Relaxed structures from a DFT study of an O vacancy near the interface of nitrided SiO2 on the polar faces of 4H-SiC

They can include metastable forms and reference structures, such as a clean host or a free molecule. Learned potentials proposed many of the starting structures, and made any amorphous part.

A reaction's end (C83FH4N13O61Si122), relaxed in r2SCAN:
284
Lattice="11.0972 0 0 -0.4268 11.089 0 -0.4669 -0.38 26.8402" pbc="T T T"
C 7.98 0.701 0.553
C 2.031 2.065 0.702
C 6.347 6.518 0.749
C 3.29 7.295 0.695
C 0.212 7.944 0.674
C 10.129 2.94 0.789
N 5.003 1.375 0.924
C 1.213 5.058 0.855
N 8.373 8.784 0.888
N 5.405 9.564 0.867
N 2.448 10.247 0.937
N 10.542 10.97 0.892
N 7.093 3.604 0.968
N 4.192 4.283 0.968
N 9.246 5.823 1.007
Si 1.576 0.326 1.35
Si 9.727 1.134 1.306
Si 5.03 7.852 1.282
Si 1.994 8.549 1.333
Si 10.046 9.286 1.288
Si 7.102 10.004 1.257
Si 6.678 1.9 1.356
Si 3.757 2.588 1.362
Si 0.764 3.332 1.419
Si 8.775 4.134 1.429
Si 5.841 4.776 1.428
Si 2.943 5.515 1.419
Si 8.049 7.075 1.409
Si 4.137 10.755 1.361
Si -0.161 6.248 1.459
C 1.576 0.376 3.243
C 9.681 1.13 3.21
C 6.706 1.853 3.244
C 4.993 7.768 3.198
C 1.99 8.493 3.229
C 10.125 9.234 3.205
C 7.126 10.023 3.186
C 4.139 10.728 3.248
C 3.71 2.588 3.257
C 0.743 3.33 3.287
C 8.828 4.083 3.296
C 5.854 4.825 3.297
C 2.879 5.56 3.289
C -0.121 6.283 3.312
C 7.979 7.053 3.282
Si 8.836 10.481 3.843
Si 6.273 0.135 3.878
Si 3.284 0.865 3.889
Si 0.298 1.601 3.881
Si 8.404 2.348 3.889
Si 5.423 3.086 3.897
Si 2.45 3.825 3.91
Si 10.544 4.556 3.919
Si 7.554 5.323 3.921
Si 4.58 6.058 3.903
Si 1.588 6.781 3.906
Si 9.689 7.533 3.905
Si 6.697 8.292 3.862
Si 3.708 9 3.863
Si 0.719 9.735 3.87
C 6.271 0.129 5.78
C 3.285 0.865 5.785
C 0.296 1.6 5.774
C 8.408 2.343 5.782
C 5.427 3.086 5.787
C 2.442 3.827 5.795
C 10.544 4.561 5.8
C 7.552 5.315 5.802
C 4.575 6.054 5.792
C 1.583 6.782 5.797
C 9.685 7.528 5.792
C 6.69 8.273 5.771
C 3.707 8.994 5.772
C 0.723 9.728 5.77
C 8.832 10.471 5.751
Si 1.576 0.362 6.395
Si 9.685 1.101 6.391
Si 6.702 1.851 6.413
Si 3.722 2.592 6.409
Si 0.73 3.327 6.407
Si 8.829 4.075 6.406
Si 5.846 4.815 6.421
Si 2.871 5.554 6.416
Si -0.132 6.294 6.411
Si 7.974 7.04 6.418
Si 4.989 7.774 6.417
Si 2.003 8.504 6.42
Si 10.113 9.249 6.409
Si 7.124 9.989 6.404
Si 4.136 10.72 6.409
C 1.576 0.354 8.277
C 9.683 1.094 8.271
C 6.699 1.851 8.304
C 3.725 2.593 8.289
C 0.729 3.328 8.29
C 8.821 4.078 8.281
C 5.841 4.81 8.312
C 2.871 5.551 8.297
C -0.139 6.296 8.291
C 7.975 7.032 8.313
C 4.986 7.764 8.311
C 1.999 8.499 8.32
C 10.112 9.248 8.304
C 7.12 9.982 8.299
C 4.132 10.715 8.307
Si -0.125 -0.117 8.933
Si 7.98 0.617 8.931
Si 4.989 1.355 8.936
Si 2.026 2.069 8.887
Si 10.087 2.827 8.869
Si 7.124 3.581 8.937
Si 1.158 5.085 8.898
Si 9.262 5.793 8.938
Si 6.265 6.534 8.948
Si 8.405 8.759 8.939
Si 5.413 9.482 8.945
Si 4.137 4.316 8.952
Si 3.281 7.267 8.961
Si 0.285 8.01 8.953
Si 2.421 10.223 8.951
C 2.032 2.056 10.748
C 10.078 2.822 10.721
C -0.122 -0.112 10.839
C 7.979 0.618 10.828
C 4.982 1.351 10.831
C 7.13 3.582 10.833
C 1.159 5.095 10.765
C 9.264 5.786 10.844
C 6.267 6.529 10.847
C 8.405 8.763 10.834
C 5.404 9.467 10.846
C 4.138 4.315 10.865
C 3.271 7.256 10.872
C 0.27 8.003 10.864
C 2.411 10.215 10.862
Si 0.723 3.322 11.162
Si 9.698 1.129 11.44
Si 6.691 1.855 11.439
Si 8.856 4.047 11.447
Si 7.982 7.033 11.448
Si 1.576 0.381 11.499
Si 3.692 2.583 11.463
Si 5.858 4.805 11.49
Si 2.84 5.527 11.511
Si -0.129 6.264 11.504
Si 4.978 7.735 11.504
Si 1.974 8.482 11.494
Si 10.106 9.264 11.48
Si 7.11 9.983 11.453
Si 4.128 10.71 11.457
C 0.724 3.317 12.888
C 9.712 1.154 13.342
C 6.673 1.859 13.306
C 7.988 7.042 13.315
C 7.097 9.99 13.338
C 4.12 10.692 13.342
C 3.672 2.588 13.37
C 8.891 4.029 13.37
C 5.899 4.806 13.408
C 4.959 7.703 13.433
C 1.954 8.473 13.38
C 10.096 9.294 13.391
C 1.573 0.401 13.484
C 2.824 5.489 13.467
C -0.137 6.241 13.469
Si 6.237 0.135 13.937
Si 0.344 1.823 13.906
Si 8.389 2.336 13.939
Si 2.203 3.717 13.907
Si -0.386 4.367 13.918
Si 7.659 5.313 13.94
Si 3.672 8.968 13.934
Si 8.788 10.536 13.947
Si 3.313 0.863 13.999
Si 5.407 3.092 13.984
Si 9.661 7.571 13.985
Si 6.689 8.25 13.982
Si 4.561 5.939 14.095
Si 1.561 6.727 14.111
Si 0.698 9.735 14.07
C 0.719 3.279 15.211
H 6.705 8.253 15.463
O 3.596 0.919 15.628
O 8.353 2.155 15.58
O 7.97 5.445 15.55
O 3.473 8.949 15.558
O 8.531 10.711 15.582
N 6.266 0.362 15.679
N 5.342 3.032 15.736
O 4.631 5.648 15.747
N 9.481 7.783 15.703
N 0.707 9.448 15.82
N 1.627 6.823 15.894
Si 7.883 0.712 16.197
Si 5.017 1.404 16.289
H 0.702 3.252 16.3
Si 2.111 8.479 16.305
Si 8.967 6.328 16.472
Si 5.057 4.406 16.74
Si 10.45 8.806 16.719
O 10.351 5.471 16.762
Si 0.604 6.298 17.213
O 6.289 4.851 17.712
O 7.835 0.784 17.779
O 3.934 3.908 17.845
O 8.149 6.739 17.785
O 0.018 7.728 17.752
O 2.556 8.549 17.833
O 9.736 9.735 17.84
O 4.853 1.46 17.907
O 1.195 5.717 18.63
Si 6.964 6.01 18.607
O 0.329 0.647 18.85
Si 4.034 2.58 18.785
O 6.326 9.668 18.899
O 5.824 7.079 18.998
O 2.551 2.034 19.117
Si 7.494 0.011 19.159
Si 9.986 10.514 19.235
Si 2.526 8.914 19.389
O 2.163 10.482 19.524
Si 1.735 0.767 19.657
Si 5.59 8.492 19.738
O 8.97 -0.183 19.801
O 7.719 5.441 19.917
H 6.623 0.784 20.018
O 4.018 8.735 19.958
F 8.35 2.498 20.09
Si 0.777 6.441 20.058
O 1.502 7.899 20.132
O 4.788 2.828 20.193
O 10.245 6.36 20.209
O -0.4 9.815 20.557
Si 8.951 5.714 20.938
O 1.338 0.885 21.239
O 6.231 8.399 21.217
O 1.303 5.671 21.387
Si 8.231 2.995 21.588
Si 5.252 2.672 21.732
O 9.214 4.276 21.669
O 6.692 3.403 21.886
Si 0.177 10.643 21.85
O 8.461 6.714 22.096
O 5.514 1.138 22.171
O 7.516 10.462 22.184
Si 6.52 9.248 22.545
O 8.727 1.837 22.586
O 4.095 3.197 22.729
O 10.485 -0.071 22.818
O 1.264 9.893 22.796
Si 8.95 0.297 23.036
Si 1.345 5.796 22.993
O 5.173 9.85 23.184
Si 5.249 0.291 23.521
O 1.912 4.401 23.543
Si 7.703 6.813 23.506
O 2.345 6.975 23.459
O 6.451 5.781 23.642
O -0.08 6.093 23.694
O 7.179 8.319 23.663
O 3.677 0.321 23.806
Si 3.259 3.68 24.026
Si 2.045 10.395 24.133
O 8.6 -0.012 24.601
O 8.685 6.61 24.744
O 4.606 7.332 24.689
O 6.119 0.854 24.791
O 4.273 4.687 24.791
Si 5.344 5.893 24.817
Si 3.016 7.571 24.792
O 2.641 9.123 24.914
O 2.684 2.554 25.047
O 1.508 0.158 25.105
Si 10.142 6.057 25.06
O -0.035 2.203 25.197
O 8.264 2.357 25.349
O 9.936 4.485 25.444
Si 7.584 0.858 25.527
Si 1.444 1.682 25.66
Si 9.729 2.919 25.809
O 2.535 6.746 26.113
O -0.269 7.134 26.102
O 6.177 5.903 26.198
H 0.788 4.684 26.604

A reaction's end (C83FH4N13O61Si122), relaxed in r2SCAN:
284
Lattice="11.0972 0 0 -0.4268 11.089 0 -0.4669 -0.38 26.8402" pbc="T T T"
C 8.002 0.7 0.532
C 2.042 2.048 0.712
C 3.301 7.282 0.688
C 0.217 7.94 0.677
C 10.144 2.93 0.796
C 6.353 6.508 0.755
N 5.017 1.372 0.924
C 1.231 5.052 0.869
N 8.385 8.781 0.884
N 5.416 9.562 0.864
N 2.462 10.243 0.939
N 10.556 10.965 0.897
N 7.107 3.603 0.969
N 4.205 4.278 0.976
N 9.262 5.817 1.003
Si 7.115 10.005 1.248
Si 9.741 1.129 1.306
Si 6.694 1.898 1.346
Si 5.039 7.848 1.278
Si 2.005 8.544 1.324
Si 10.057 9.282 1.293
Si 1.589 0.317 1.362
Si 3.77 2.582 1.363
Si 0.778 3.325 1.425
Si 8.79 4.13 1.427
Si 5.854 4.771 1.438
Si 2.958 5.51 1.428
Si 8.06 7.07 1.402
Si 4.15 10.753 1.361
Si -0.147 6.244 1.463
C 9.692 1.131 3.213
C 6.719 1.854 3.241
C 5.003 7.771 3.197
C 2 8.494 3.225
C 10.134 9.236 3.209
C 7.138 10.028 3.183
C 4.151 10.731 3.249
C 1.587 0.375 3.252
C 3.722 2.588 3.261
C 0.755 3.33 3.293
C 8.841 4.085 3.297
C 5.865 4.825 3.304
C 2.892 5.562 3.296
C -0.111 6.286 3.316
C 7.989 7.055 3.278
Si 8.845 10.485 3.845
Si 6.285 0.139 3.877
Si 3.295 0.867 3.893
Si 0.308 1.602 3.886
Si 8.415 2.351 3.889
Si 5.435 3.087 3.899
Si 2.462 3.827 3.914
Si 10.556 4.559 3.921
Si 7.566 5.327 3.921
Si 4.592 6.062 3.906
Si 1.599 6.785 3.907
Si 9.698 7.537 3.905
Si 6.708 8.297 3.858
Si 3.718 9.004 3.862
Si 0.73 9.736 3.873
C 6.281 0.14 5.782
C 3.295 0.875 5.789
C 0.305 1.608 5.779
C 8.417 2.353 5.785
C 5.437 3.095 5.79
C 2.453 3.836 5.799
C 10.554 4.571 5.803
C 7.563 5.327 5.804
C 4.586 6.065 5.795
C 1.592 6.793 5.799
C 9.693 7.54 5.793
C 6.7 8.285 5.77
C 3.716 9.006 5.773
C 0.732 9.738 5.773
C 8.841 10.482 5.755
Si 1.585 0.372 6.4
Si 9.694 1.112 6.396
Si 6.712 1.862 6.417
Si 3.732 2.602 6.413
Si 0.74 3.337 6.41
Si 8.838 4.086 6.408
Si 5.857 4.826 6.421
Si 2.88 5.566 6.415
Si -0.124 6.307 6.411
Si 7.983 7.053 6.418
Si 4.999 7.787 6.417
Si 2.012 8.516 6.421
Si 10.121 9.261 6.412
Si 7.133 10.002 6.407
Si 4.146 10.732 6.413
C 1.585 0.372 8.284
C 9.691 1.111 8.279
C 6.708 1.869 8.311
C 3.734 2.609 8.293
C 0.737 3.343 8.293
C 8.829 4.095 8.283
C 5.85 4.828 8.312
C 2.879 5.57 8.296
C -0.132 6.316 8.29
C 7.982 7.053 8.314
C 4.994 7.786 8.312
C 2.006 8.519 8.322
C 10.12 9.268 8.309
C 7.129 10.002 8.305
C 4.142 10.734 8.313
Si -0.117 -0.097 8.941
Si 7.987 0.637 8.941
Si 4.999 1.374 8.944
Si 2.035 2.087 8.893
Si 10.094 2.845 8.874
Si 7.132 3.6 8.94
Si 4.145 4.335 8.949
Si 1.163 5.103 8.893
Si 9.268 5.812 8.936
Si 6.273 6.555 8.946
Si 8.413 8.781 8.944
Si 3.288 7.288 8.958
Si 0.292 8.031 8.955
Si 5.422 9.504 8.95
Si 2.431 10.244 8.957
C 10.083 2.846 10.727
C 7.986 0.645 10.845
C 4.992 1.379 10.843
C 2.042 2.081 10.757
C 7.136 3.609 10.839
C 1.16 5.118 10.755
C 9.267 5.812 10.841
C 6.271 6.558 10.844
C 8.412 8.792 10.842
C -0.113 -0.083 10.852
C 4.144 4.341 10.858
C 3.275 7.285 10.866
C 0.275 8.032 10.867
C 5.413 9.498 10.854
C 2.422 10.243 10.871
Si 0.729 3.347 11.162
Si 8.862 4.076 11.449
Si 7.986 7.061 11.445
Si 1.587 0.408 11.511
Si 9.705 1.157 11.456
Si 6.698 1.887 11.457
Si 3.703 2.615 11.47
Si 5.861 4.835 11.484
Si 2.84 5.554 11.49
Si -0.126 6.29 11.495
Si 4.981 7.765 11.5
Si 1.98 8.511 11.495
Si 10.113 9.295 11.491
Si 7.118 10.012 11.47
Si 4.139 10.74 11.472
C 0.727 3.343 12.888
C 6.682 1.902 13.335
C 7.99 7.075 13.31
C 9.717 1.188 13.367
C 3.685 2.63 13.381
C 8.895 4.067 13.377
C 5.896 4.851 13.399
C 2.815 5.52 13.424
C -0.136 6.27 13.448
C 4.959 7.741 13.423
C 1.959 8.505 13.38
C 10.101 9.332 13.406
C 7.105 10.025 13.364
C 4.134 10.731 13.364
C 1.586 0.432 13.506
Si 0.357 1.857 13.918
Si 2.208 3.755 13.898
Si -0.376 4.404 13.915
Si 7.651 5.352 13.934
Si 3.674 9.003 13.94
Si 6.251 0.175 13.966
Si 3.328 0.907 14.014
Si 8.4 2.379 13.951
Si 5.416 3.152 14.008
Si 9.667 7.599 13.974
Si 6.689 8.276 13.986
Si 8.792 10.572 13.982
Si 4.537 5.981 14.056
Si 1.559 6.751 14.082
Si 0.707 9.761 14.091
C 0.735 3.32 15.21
H 6.698 8.265 15.467
O 3.631 0.997 15.639
O 8.377 2.224 15.618
O 7.928 5.469 15.551
O 3.471 8.977 15.563
O 8.532 10.777 15.624
N 6.292 0.431 15.713
O 4.511 5.693 15.691
N 9.483 7.793 15.683
N 5.377 3.137 15.775
N 0.716 9.446 15.842
N 1.626 6.816 15.854
Si 7.894 0.769 16.261
Si 5.047 1.493 16.302
H 0.725 3.297 16.3
Si 2.122 8.451 16.3
Si 8.97 6.328 16.452
O 10.363 5.472 16.663
Si 10.449 8.786 16.723
Si 4.986 4.539 16.754
H 8.466 3.313 16.953
Si 0.609 6.271 17.168
O 6.035 5.294 17.735
O 0.02 7.692 17.733
O 7.847 0.967 17.84
F 8.463 3.769 17.779
O 3.896 3.944 17.844
O 8.217 6.806 17.766
O 2.593 8.382 17.821
O 4.885 1.526 17.914
O 9.702 9.675 17.859
Si 6.861 6.42 18.546
O 1.162 5.655 18.584
Si 3.922 2.574 18.721
O 5.999 7.793 18.705
O 0.229 0.658 18.785
O 2.431 1.981 18.832
Si 9.963 10.495 19.225
Si 2.442 8.852 19.344
O 2.009 10.41 19.296
Si 7.596 0.575 19.41
O 6.028 10.465 19.445
Si 1.679 0.738 19.498
O 8.996 -0.118 19.816
Si 5.524 8.934 19.763
O 7.419 5.838 19.944
Si 0.67 6.352 20.009
O 3.925 8.851 19.973
O 10.134 6.131 20.102
O 1.411 7.826 20.086
O 4.46 2.675 20.23
O 8.892 3.735 20.623
O -0.41 9.835 20.559
Si 8.792 5.374 20.676
Si 7.905 2.491 21.044
O 1.43 0.875 21.11
O 6.14 8.453 21.166
O 1.207 5.631 21.364
O 6.553 3.238 21.59
Si 5.114 2.513 21.691
Si 0.224 10.7 21.805
O 5.475 0.982 22.122
O 8.594 5.837 22.215
O 7.74 10.24 22.153
O 8.576 1.717 22.328
Si 6.657 9.113 22.521
O 10.575 0.101 22.782
O 4.099 3.065 22.801
O 1.288 9.923 22.756
Si 8.992 0.277 22.948
Si 1.331 5.735 22.966
Si 7.754 6.418 23.446
O 2.391 6.865 23.42
O 7.353 7.965 23.362
O 5.454 9.791 23.36
Si 5.334 0.203 23.544
O 1.884 4.312 23.474
O 6.404 5.546 23.676
O -0.045 6.088 23.729
O 3.768 0.175 23.849
Si 3.221 3.618 24.032
Si 2.065 10.331 24.128
O 8.609 0.017 24.521
O 4.624 7.27 24.661
O 6.146 0.916 24.774
O 4.184 4.653 24.814
Si 5.312 5.806 24.829
O 8.659 6.429 24.77
Si 3.025 7.483 24.763
O 2.592 9.017 24.882
O 1.548 0.096 25.117
O 2.665 2.496 25.054
Si 10.163 6.016 25.08
O -0.036 2.11 25.207
O 8.303 2.369 25.325
Si 7.617 0.876 25.487
O 10.057 4.438 25.472
Si 1.445 1.616 25.674
Si 9.768 2.888 25.817
O 2.552 6.691 26.109
O -0.291 7.137 26.105
O 6.146 5.842 26.208
H 0.813 4.677 26.62

A reaction's end (C83FH4N13O61Si122), relaxed in r2SCAN:
284
Lattice="11.0972 0 0 -0.4268 11.089 0 -0.4669 -0.38 26.8402" pbc="T T T"
C 7.998 0.699 0.519
C 2.038 2.048 0.703
C 3.297 7.282 0.685
C 0.213 7.941 0.672
C 10.139 2.931 0.787
C 6.35 6.508 0.75
N 5.014 1.372 0.914
C 1.227 5.052 0.86
N 8.382 8.78 0.876
N 5.413 9.561 0.856
N 2.458 10.243 0.931
N 10.552 10.964 0.888
N 7.103 3.603 0.96
N 4.201 4.278 0.968
N 9.258 5.818 0.995
Si 7.112 10.004 1.24
Si 9.737 1.129 1.298
Si 6.69 1.897 1.337
Si 5.036 7.848 1.274
Si 2.001 8.544 1.319
Si 10.053 9.283 1.288
Si 1.585 0.317 1.355
Si 3.766 2.582 1.356
Si 0.774 3.325 1.416
Si 8.785 4.13 1.42
Si 5.85 4.771 1.431
Si 2.954 5.51 1.422
Si 8.057 7.07 1.396
Si 4.146 10.753 1.353
Si -0.15 6.244 1.456
C 1.583 0.375 3.243
C 9.688 1.13 3.204
C 6.716 1.853 3.231
C 5 7.77 3.191
C 1.997 8.494 3.219
C 10.13 9.236 3.202
C 7.135 10.027 3.174
C 4.147 10.73 3.241
C 3.718 2.587 3.252
C 0.752 3.33 3.284
C 8.837 4.085 3.289
C 5.862 4.825 3.296
C 2.889 5.561 3.289
C -0.114 6.285 3.308
C 7.986 7.054 3.271
Si 8.842 10.485 3.838
Si 6.282 0.138 3.869
Si 3.292 0.867 3.885
Si 0.304 1.602 3.877
Si 8.412 2.35 3.881
Si 5.432 3.086 3.892
Si 2.459 3.826 3.906
Si 10.553 4.559 3.914
Si 7.563 5.326 3.914
Si 4.589 6.061 3.899
Si 1.596 6.784 3.9
Si 9.695 7.536 3.898
Si 6.705 8.296 3.851
Si 3.714 9.004 3.856
Si 0.726 9.736 3.866
C 8.838 10.481 5.747
C 6.278 0.139 5.773
C 3.292 0.874 5.781
C 0.302 1.608 5.771
C 8.414 2.352 5.776
C 5.435 3.093 5.782
C 2.45 3.835 5.79
C 10.551 4.57 5.794
C 7.56 5.326 5.795
C 4.583 6.065 5.787
C 1.59 6.792 5.791
C 9.69 7.539 5.785
C 6.697 8.284 5.762
C 3.713 9.005 5.765
C 0.729 9.737 5.766
Si 1.583 0.371 6.392
Si 9.691 1.111 6.388
Si 6.709 1.861 6.409
Si 3.729 2.601 6.405
Si 0.737 3.336 6.402
Si 8.835 4.085 6.4
Si 5.854 4.825 6.414
Si 2.878 5.565 6.408
Si -0.126 6.306 6.404
Si 7.98 7.052 6.41
Si 4.996 7.787 6.41
Si 2.009 8.515 6.415
Si 10.118 9.26 6.404
Si 7.13 10.001 6.399
Si 4.143 10.73 6.405
C 1.583 0.371 8.275
C 9.688 1.11 8.27
C 6.706 1.867 8.302
C 3.732 2.608 8.285
C 0.735 3.342 8.284
C 8.827 4.094 8.274
C 5.847 4.827 8.304
C 2.876 5.568 8.288
C -0.134 6.315 8.282
C 7.98 7.052 8.305
C 4.991 7.785 8.304
C 2.004 8.518 8.315
C 10.117 9.267 8.301
C 7.126 10.001 8.296
C 4.139 10.733 8.305
Si -0.118 -0.098 8.933
Si 7.985 0.635 8.933
Si 4.996 1.372 8.936
Si 2.033 2.086 8.884
Si 10.091 2.844 8.865
Si 7.13 3.599 8.931
Si 4.143 4.333 8.941
Si 1.161 5.101 8.885
Si 9.265 5.812 8.927
Si 6.27 6.554 8.938
Si 0.289 8.03 8.948
Si 8.41 8.78 8.937
Si 5.42 9.502 8.944
Si 3.286 7.287 8.951
Si 2.429 10.243 8.951
C 2.04 2.079 10.748
C 10.081 2.845 10.716
C 1.159 5.117 10.747
C -0.114 -0.085 10.842
C 7.984 0.644 10.834
C 4.989 1.377 10.833
C 7.133 3.607 10.828
C 9.265 5.812 10.829
C 6.269 6.556 10.835
C 8.41 8.791 10.835
C 5.412 9.496 10.848
C 4.142 4.338 10.85
C 3.274 7.282 10.86
C 0.272 8.031 10.859
C 2.421 10.241 10.865
Si 0.727 3.345 11.153
Si 9.704 1.155 11.445
Si 6.695 1.884 11.446
Si 8.86 4.076 11.438
Si 7.983 7.059 11.437
Si 1.585 0.406 11.505
Si 3.7 2.612 11.461
Si 5.859 4.833 11.475
Si 2.839 5.551 11.485
Si -0.129 6.288 11.485
Si 4.98 7.764 11.493
Si 1.978 8.509 11.488
Si 10.111 9.295 11.484
Si 7.117 10.012 11.465
Si 4.138 10.738 11.467
C 0.726 3.341 12.878
C 9.718 1.188 13.349
C 6.678 1.9 13.318
C 7.988 7.072 13.302
C 3.682 2.626 13.372
C 8.893 4.069 13.359
C 5.894 4.848 13.39
C 2.816 5.517 13.42
C -0.14 6.267 13.437
C 4.959 7.739 13.416
C 1.957 8.502 13.374
C 10.099 9.332 13.4
C 7.106 10.025 13.359
C 4.134 10.728 13.361
C 1.585 0.43 13.501
Si 0.353 1.855 13.908
Si 8.399 2.38 13.936
Si 2.206 3.752 13.892
Si -0.381 4.399 13.904
Si 7.649 5.346 13.926
Si 3.673 9 13.933
Si 6.254 0.177 13.963
Si 3.328 0.904 14.01
Si 5.415 3.148 13.993
Si 9.665 7.598 13.96
Si 6.689 8.276 13.979
Si 8.792 10.578 13.98
Si 4.539 5.98 14.052
Si 1.554 6.745 14.071
Si 0.706 9.759 14.083
C 0.731 3.319 15.201
O 7.92 5.469 15.545
H 6.697 8.262 15.46
O 3.636 0.991 15.635
O 8.38 2.239 15.579
O 3.467 8.962 15.556
O 8.538 10.792 15.623
N 6.304 0.438 15.71
O 4.529 5.701 15.694
N 9.48 7.79 15.671
N 5.368 3.134 15.757
N 1.608 6.802 15.843
N 0.715 9.438 15.836
Si 7.911 0.818 16.242
Si 5.055 1.49 16.292
H 0.718 3.294 16.291
Si 2.116 8.435 16.289
Si 8.964 6.333 16.433
Si 4.99 4.526 16.739
O 10.335 5.454 16.69
Si 10.446 8.783 16.713
Si 0.596 6.261 17.162
O 6.075 5.236 17.731
O 0.01 7.685 17.722
O 7.856 1.031 17.829
O 3.897 3.946 17.835
O 8.213 6.782 17.763
O 2.594 8.347 17.807
O 4.909 1.539 17.906
O 9.685 9.657 17.851
Si 6.844 6.416 18.527
O 1.164 5.658 18.573
Si 3.915 2.568 18.701
O 5.964 7.775 18.669
O 0.207 0.641 18.776
O 2.442 1.94 18.776
O 1.973 10.39 19.245
Si 9.949 10.478 19.215
Si 2.421 8.842 19.32
Si 7.581 0.562 19.367
O 6.01 10.459 19.377
Si 1.664 0.733 19.472
Si 5.501 8.934 19.72
O 8.971 -0.133 19.79
O 7.398 5.855 19.942
F 0.264 3.248 20.032
Si 0.673 6.334 20.001
O 3.907 8.857 19.954
O 10.125 6.104 20.098
O 1.393 7.821 20.07
O 4.43 2.672 20.22
H 10.432 3.323 20.18
O 8.853 3.718 20.524
O -0.437 9.822 20.558
Si 8.769 5.385 20.664
Si 7.858 2.457 21.011
O 1.465 0.83 21.093
O 6.145 8.473 21.116
O 1.208 5.657 21.372
O 6.534 3.243 21.554
Si 5.091 2.515 21.676
Si 0.225 10.687 21.791
O 5.476 0.989 22.109
O 7.739 10.253 22.133
O 8.581 5.762 22.218
O 8.574 1.73 22.293
Si 6.661 9.116 22.48
O 10.576 0.126 22.755
O 4.095 3.073 22.797
O 1.264 9.899 22.763
Si 8.994 0.289 22.926
Si 1.327 5.746 22.969
O 7.368 7.95 23.287
O 5.458 9.784 23.328
Si 7.747 6.404 23.433
O 2.388 6.874 23.425
Si 5.331 0.194 23.524
O 1.877 4.322 23.478
O 6.392 5.547 23.671
O -0.054 6.096 23.725
O 3.762 0.163 23.817
Si 3.213 3.623 24.028
Si 2.057 10.326 24.119
O 8.61 0.028 24.497
O 4.624 7.275 24.663
O 6.142 0.902 24.757
O 4.177 4.656 24.812
Si 5.305 5.808 24.829
O 8.651 6.441 24.754
Si 3.025 7.49 24.766
O 2.595 9.024 24.887
O 2.662 2.494 25.045
O 1.546 0.1 25.106
Si 10.154 6.021 25.075
O -0.04 2.116 25.198
O 8.296 2.37 25.313
Si 7.614 0.874 25.474
O 10.041 4.442 25.461
Si 1.441 1.618 25.666
Si 9.761 2.89 25.809
O 2.548 6.693 26.107
O -0.3 7.14 26.099
O 6.144 5.841 26.203
H 0.809 4.678 26.61
